| Crystal | Space group | System | Theory | Remark | Specific surface energy [J/m²] | observed |
|---|---|---|---|---|---|---|
| stishovite (SiO2) | P42/mnm | (110) surface, 14.8 Å film | LDA | doubtful: it includes the strain energy of another functional's geometry | 1.87 | SiO2 (phase not stated): mean surface energy = 0.307 J/m² (silica) |
| rubidium auride | Pm-3m | (110) surface plane, 14.8 Å film | RPBE | doubtful: it includes the strain energy of another functional's geometry | 0.09 | - |
| AlBeB | F-43m | (110) surface plane, 8.7 Å film | PBE+D3(BJ) | doubtful: it includes the strain energy of another functional's geometry | 2.30 | - |
| CrPtSb2 | P-3m1 | (10-10) surface plane, 14.3 Å film | PBE | doubtful: it includes the strain energy of another functional's geometry | 0.64 | - |
| Sn4C3Ge | R3m | (11-20) surface plane, 3.8 Å film | PET-MAD-S 1.6 (machine-learned potential) | - | 0.88 | - |
| Ni2LaGe2 | I4/mmm | (100) surface plane, 4.2 Å film | r²SCAN | doubtful: it includes the strain energy of another functional's geometry | 1.32 | - |
| wurtzite AlAs | P63mc | (11-20) surface, 10.0 Å film | PBEsol | - | 0.74 | - |
| wolframite InTaO4 | P2/c | (010) surface, 11.6 Å film | r²SCAN | - | 0.97 | - |
| AuLuGe | P63mc | (11-20) surface plane, 4.4 Å film | PET-OMat-S (machine-learned potential) | - | 1.09 | - |
| NaNbO3 | R3c | (11-20) surface, 11.0 Å film | SevenNet-0 (machine-learned potential) | - | 0.75 | - |
| Al2NP | P3m1 | (11-20) surface plane, 5.2 Å film | PW91 | doubtful: it includes the strain energy of another functional's geometry | 0.77 | - |
| WZ indium phosphide | - | (10-10) surface plane, 14.4 Å film | r²SCAN | doubtful: it includes the strain energy of another functional's geometry | 0.64 | InP (F-43m): surface energy = 0.86 J/m² ((110) face, fracture surface energy) |
| MoIrO5 | Amm2 | (010) surface plane, 5.9 Å film | r²SCAN | doubtful: it includes the strain energy of another functional's geometry | 0.95 | - |
| Pb2SSe | R-3m | (11-20) surface, 6.5 Å film | PBEsol | doubtful: it includes the strain energy of another functional's geometry | 0.62 | - |
| Al2CuAg | Pmmm | (110) surface plane, 8.2 Å film | PBEsol | - | 1.07 | - |
| ordered PbSe0.5Te0.5 | R-3m | (11-20) surface plane, 4.5 Å film | LDA | - | 0.33 | - |
| Ti2CN | P4/mmm | (110) surface plane, 4.2 Å film | PBEsol | - | 1.81 | - |
| ordered Ta0.5Nb0.5WSi4 | Cmm2 | (010) surface plane, 8.0 Å film | PBE | doubtful: it includes the strain energy of another functional's geometry | 2.18 | - |
| ordered Mg0.5Zn0.5Te | P3m1 | (11-20) surface plane, 8.8 Å film | PET-MAD-S 1.6 (machine-learned potential) | - | 0.31 | - |
| δ-Ni2Al3 | P-3m1 | (10-10) surface, 3.5 Å film | PET-OMat-S (machine-learned potential) | - | 2.10 | - |
| CdTi2 | I4/mmm | (110) surface plane, 10.1 Å film | PBE | - | 1.63 | - |
| NiMo | P4/mmm | (110) surface plane, 7.4 Å film | rSCAN | doubtful: it includes the strain energy of another functional's geometry | 2.62 | - |
| chalcopyrite copper aluminum ditelluride | - | (110) surface plane, 6.4 Å film | CHGNet 0.3.0 (machine-learned potential) | - | 0.15 | - |
| Al6Pt2NiRu3 | Cmmm | (010) surface plane, 12.8 Å film | MACE-MPA-0 (machine-learned potential) | - | 1.64 | - |
| Ti2CO2 | I-4m2 | (100) surface plane, 6.5 Å film | PBEsol | - | 0.02 | - |
| AuInSn | C2/m | (001) surface, 11.6 Å film | PBE | - | 0.34 | - |
| orthorhombic platinum monogermanide | - | (001) surface plane, 6.1 Å film | PET-MAD-S 1.6 (machine-learned potential) | - | 1.08 | - |
| PbGe | F-43m | (110) surface plane, 13.7 Å film | PET-OMAD-S (machine-learned potential) | - | 0.59 | - |
| orthorhombic PtSi | Pnma | (010) surface, 5.5 Å film | PBE | - | 1.40 | - |
| AgScGe | P-62m | (10-10) surface plane, 3.9 Å film | PET-OMat-S (machine-learned potential) | - | 1.19 | - |
| ZrO2 | P42/nmc | (100) surface, 9.0 Å film | r²SCAN | - | 1.62 | ZrO2 (tetragonal, P42/nmc): mean surface energy = 0.9 J/m² (powder, nanostructure, surface enthalpy, nanocrystalline, area from XRD crystallite size, oxide melt solution calorimetry) |
| ordered In0.2Ga0.8Sb | R3m | (11-20) surface plane, 6.7 Å film | PBE | - | 0.43 | - |